First-principles data

Compound & Case & Theory & Remark & Result \\
\hline
bare W(110) & reaction AlEt3 → AlEt2* + Et* (AlEt3 = triethylaluminium) at a full inhibitor layer of (dimethylamino)trimethylsilane (bound by SiMe3(NMe2) → SiC5H14N* + ½ H2; 2.0 per nm²), less one molecule per cell,, 1.48 nm² cell & rev-vdW-DF2//r²SCAN+rVV10 & not checked against measurements & transition-state energy (relative to the separated reactants) -2.01 eV; activation barrier (from the adsorbed state) 0.24 eV; shift of the transition-state energy by the inhibitor (inhibited less uninhibited surface, each at its best site) 0.25 eV; reaction energy (from the separated reactants to the adsorbed products) -2.18 eV \\
O-site F in amorphous In-Zn mixed oxide ([In]:[Zn] = 1:2) & at an O site originally bonded to Zn at 1.95 Å, Zn at 2.03 Å, In at 2.12 Å, In at 2.51 Å, Fermi level at the conduction band minimum, against ½F2 and ½O2 & HISS & a learned potential made the glass; not checked against measurements; one site in one model & formation energy (charge +1) -1.19 eV; formation energy (charge -1) 0.28 eV \\
the gas-phase ion-pair formation e⁻ + AlCl2(OCH2CF3) → AlCl2⁺ + OCH2CF3⁻ + e⁻ & - & PBE0-D3(BJ)//ωB97X-D3(BJ) & not checked against measurements & thermochemical threshold energy at 0 K 10.34 eV \\
gas-phase dissociative electron attachment e⁻ + i-C4H10 → iBu⁻ + H & parent molecule: isobutane & r²SCAN-D4//ωB97X-D3(BJ) & not checked against measurements & thermochemical threshold energy at 0 K 4.17 eV \\
amorphous HfO$_2$ with 6.7 OH per 100 Å² of surface & reaction [C2H5O]* + MoCl5 → Cl* + [C2H5O]MoCl4 at a full inhibitor layer of ethanol (bound by EtOH + OH* → C2H5O* + H2O; 5.9 per nm²), less one molecule per cell,, 1.19 nm² cell, gas at 10 Pa & transition-state theory on HSE06-D3(BJ)//r²SCAN+rVV10 & not checked against measurements; a structure isn't fully relaxed; from a constrained structure, not a true saddle; in the adsorbed product the ligand only bridges to the surface; its electronic state is in doubt; one patch of a glass that a learned potential made; the separated products may be too high; the top may be a constrained point on the way into the layer; with estimated vibrations & log10 of the net rate per site in s⁻¹, ignoring competing reactions (250 °C) -0.1; log10 of the net rate per site in s⁻¹, ignoring competing reactions (400 °C) -0.6; log10 of the net rate per site in s⁻¹, ignoring competing reactions (550 °C) -0.8 \\
gaseous RuO & name: ruthenium monoxide & r²SCAN-D4//ωB97X-D3(BJ) & - & vertical ionization energy 8.79 eV \\
ring opening of SiH$_2$(SiH$_2$)$_5$ (an amorphous Si cluster model) by OH⁻ in aqueous solution at the Si-Si bond of SiH$_2$-SiH$_2$ & 3 further explicit waters, etchant at 1 mol/L, associative path & LC-ωPBE-D3(BJ)/SMD//B3LYP-D4 & this method missed its lab check & Gibbs energy barrier at 25 °C (largest rise from the reactants or any minimum reached first) 67.7 kJ/mol; log10 of the Eyring rate per bond in s⁻¹ (25 °C, 1 mol/L of etchant) 0.9 \\
dissociative electron ionisation of an isolated GeH$_2$Cl$_2$ molecule giving neutral GeHCl$_2$, H⁺ and 2 outgoing electrons & - & CCSD(T)//ωB97X-D3(BJ) & not checked against measurements & thermochemical threshold energy at 0 K 17.08 eV \\
COOH adsorbed on Ru(0001) precovered with 1.3 (Cp) per nm² & 1.59 nm² cell & RPBE//rev-vdW-DF2 & the same calculation in rev-vdW-DF2 missed its lab check on clean surfaces; the clean surface's cell may differ in width & change in adsorption energy from the clean surface (positive if weaker) 0.09 eV \\
low quartz (SiO$_2$) & vacancy–vacancy defect pair (VSi–VO), charge -1, spin 1/2, about C1 symmetry, nucleus: O with 2 Si at 1.60 to 1.65 Å, 5.05 Å from the atom with the most spin & r²SCAN on HSE06 geometries & - & quadrupole coupling eQVzz/h of ¹⁷O -5.71 MHz; net spin on the atom (in its Voronoi cell) 0.023 electrons \\
C1 (fluorite) NiSi$_2$(111) with Si termination and O coverage of 4.0 × 10¹⁴ atoms cm⁻² (randomly deposited, annealed) & mean of 2 samples, cut with its top layer 0.78 Å above the next (Ni) layer, 151 Å² surface cell & LAK + Boltzmann transport & the same calculation in r2SCAN missed its lab check on pure metals & diffuseness 1 - p of electron scattering (share of drift momentum lost, 0 if specular) 0.737; added resistivity times thickness per surface of a thick film 23.09 μΩ cm nm \\
bare NiSi(010), in the setting Pnma, whose b is the shortest axis & reaction aniline → NHPh* + H* (by N-H scission), 1.13 nm² cell, gas at 10 Pa & transition-state theory on rev-vdW-DF2//r²SCAN+rVV10 & this method missed its lab check on sticking probabilities; assumes that the H is carried off; the slab has a lower form & log10 of the net rate per site in s⁻¹, ignoring competing reactions (150 °C) 3.9; log10 of the net rate per site in s⁻¹, ignoring competing reactions (250 °C) 4.4; log10 of the net rate per site in s⁻¹, ignoring competing reactions (350 °C) 4.3; log10 of the net rate per site in s⁻¹, ignoring competing reactions (450 °C) 4.2 \\